First-principles data

bare Si(100) slab with p(2×2) dimer buckling, Cl atom (bonded to Si of the surface) of reacted SiH3Cl (split into SiH3 (on Si) and Cl (on Si)), coverage 0.85 per nm²
functional: PBEsol ΔSCF on r2SCAN+rVV10 geometries
remark: its lab check passed, but had no case like this; other products may be lower
core-level Cl 2p3/2 binding energy (from the vacuum level of the adsorbate-free surface, calibrated to one measured line): 203.96 eV

hydroxylated α-cristobalite SiO2(101) (single silanols, 4.9 OH/nm²), Cl atom (in Cl3H2Hf2O3; bonded to Hf; accepting an H bond from O; one of 3 alike) of the adsorbed product of the step Hf-O-H* + HfCl4 → Hf-O-HfCl3* + HCl (earlier: HfCl4 binds at O-H and loses Cl as HCl, then H2O replaces the grafted group's Cl with OH, releasing HCl (three times)), coverage 0.61 per nm²
functional: r2SCAN ΔSCF on r2SCAN+rVV10 geometries
remark: its lab check passed, but had no case like this; the product may have lower forms
core-level Cl 2p3/2 binding energy (from the vacuum level of the adsorbate-free surface, calibrated to one measured line): 204.70 eV

hydroxylated alpha-phase Al2O3 (0001) with 15.3 × 10¹⁴ bridging OH groups per cm², Cl atom (bonded to Ge; accepting 2 H bonds from O; one of 2 alike) of intact adsorbed GeCl2, coverage 0.73 per nm²
functional: PBEsol ΔSCF on r2SCAN+rVV10 geometries
remark: its lab check passed, but had no case like this
core-level Cl 2p3/2 binding energy (from the vacuum level of the adsorbate-free surface, calibrated to one measured line): 202.82 eV